DFT results

one F atom replacing one O atom in a-InGaZnO4 cooled at a rate of 270 K ps⁻¹ (O site originally coordinated by Ga (1.84 Å), two Zn (2.05 and 2.18 Å) and In (2.14 Å)) was studied in HSE06 (relaxed in HSE06) (remark: a learned potential made the glass; not checked against measurements; one site in one model), where its (+/-) transition level below the conduction band equals -0.76 eV.
an interstitial O2 molecule in amorphous Ga-Zn oxide (Ga:Zn = 5:1) (at a site beside a void where it rests at charge 0 as a triplet O2 molecule, with O bonded to no metal, and O bonded to no metal) was studied in DFT-HSE06 (remark: a learned potential made the glass; not checked against measurements, and a related check on crystals missed; one site in one model), where its (0/2-) transition level below the conduction band equals 1.07 eV, its (0/-) acceptor level below the conduction band equals 1.29 eV and its (-/2-) double acceptor level below the conduction band equals 0.85 eV.
free-standing h-BN monolayer with an Al adatom was studied in r²SCAN+rVV10 with spin–orbit coupling (remark: the conduction band edge is a weakly bound state; such values missed their lab check), where its (+/0) donor level below the conduction band equals 3.27 eV and its (0/-) acceptor level below the conduction band equals 0.35 eV.
O at an interstitial site in amorphous In-Ga-Zn oxide (In:Ga:Zn = 1:2:1 at. ratio) (at a site where it rests at charge 0 as a peroxide ion, with O bonded to Ga at 1.93 Å, Zn at 2.11 Å, and O bonded to Ga at 1.93 Å, In at 2.23 Å) was studied in DFT-HSE06 (remark: a learned potential made the glass; not checked against measurements, and a related check on crystals missed; a single hole may be bound too weakly; one site in one model), where its (0/-) acceptor level below the conduction band equals 1.01 eV, its (-/2-) double acceptor level below the conduction band equals 1.28 eV, its (0/-) acceptor level above the valence band equals 1.74 eV and its (-/2-) double acceptor level above the valence band equals 1.47 eV.
Within DFT-r2SCAN, V_O defect in amorphous In-Ga-Zn oxide, In/Ga/Zn = 4/1/1 (average over samples) (remark: a learned potential made the glass; not checked against measurements; the RPA puts such levels lower in energy; some of its traps are shallow in r2SCAN, and may ionise in a larger cell) is found to have a +2/0 transition level depth below the conduction band edge, from the global-minimum site of each charge state of -0.64 eV.
Within HISS, amorphous In-Zn-O (In:Zn = 5:1) containing one interstitial O2 molecule (at the edge of a void, where it stays an S = 1 O2 molecule at net charge 0, neither O attached to a metal atom) (remark: a learned potential made the glass; not checked against measurements, and a related check on crystals missed; one site in one model) is found to have a (0/-) acceptor level below the conduction band of 0.56 eV.
Within DFT-HSE06, an interstitial O2 molecule in amorphous In-Ga-Zn oxide (In:Ga:Zn = 5:1:3) (mean over sites beside voids) (remark: a learned potential made the glass; not checked against measurements, and a related check on crystals missed; the sites that gave a value needn't be typical) is found to have a (0/2-) transition level below the conduction band of 0.30 eV.
the N_O defect in a-Ga-Zn-O (Ga/Zn = 2/1) (at the position of a host O atom formerly bound to Ga (1.85 Å), Ga (1.90 Å) and Ga (1.90 Å)) was studied in DD-PBE0 (remark: a learned potential made the glass; not checked against measurements, and a related check on crystals missed; a single hole may be bound too weakly; one site in one model), where its (+/0) donor level below the conduction band equals 1.91 eV, its (0/-) acceptor level below the conduction band equals 2.34 eV, its (+/0) donor level above the valence band equals 2.72 eV and its (0/-) acceptor level above the valence band equals 2.29 eV.
Within DFT-r2SCAN, O interstitial in an amorphous In-Ga mixed oxide (In:Ga = 3:1 by moles of metal) (at a site where it rests at charge 0 as a peroxide ion, with O bonded to In at 2.18 Å, In at 2.20 Å, In at 2.37 Å, and O bonded to Ga at 2.14 Å, In at 2.19 Å) (remark: a learned potential made the glass; not checked against measurements, and a related check on crystals missed; a single hole may be bound too weakly; one site in one model) is found to have a (0/-) acceptor level below the conduction band of -0.19 eV, a (-/2-) double acceptor level below the conduction band of 0.95 eV, a (0/-) acceptor level above the valence band of 1.51 eV and a (-/2-) double acceptor level above the valence band of 0.37 eV.
Within HSE06 (relaxed in HSE06), O at an interstitial site in amorphous In-Ga-Zn oxide (In:Ga:Zn = 2:1:3 at. ratio) (site average) (remark: a learned potential made the glass; not checked against measurements, and a related check on crystals missed) is found to have a (0/-) acceptor level below the conduction band of 0.35 eV, a (-/2-) double acceptor level below the conduction band of 1.19 eV, a (0/2-) transition level above the valence band of 1.46 eV, a (0/-) acceptor level above the valence band of 1.89 eV and a (-/2-) double acceptor level above the valence band of 1.05 eV.
Within DFT-HSE06, self-trapped holes (a peroxide at charge +2) in amorphous In-Ga oxide (In:Ga = 1:5) (on atoms within a few Å of an O site at the top of the valence band, originally bonded to Ga at 1.86 Å, In at 2.03 Å, In at 2.13 Å) (remark: a learned potential made the glass; not checked against measurements, and a related check on crystals missed; one site in one model) is found to have a (2+/0) transition level below the conduction band of 1.91 eV and a (2+/0) transition level above the valence band of 1.13 eV.
Within HISS, a substitutional nitrogen impurity (N_O) in amorphous In-Ga-Zn-O of composition In:Ga:Zn = 2:1:1 (site average) (remark: a learned potential made the glass; not checked against measurements, and a related check on crystals missed) is found to have a (+/-) transition level below the conduction band of 1.15 eV and a (+/-) transition level above the valence band of 2.10 eV.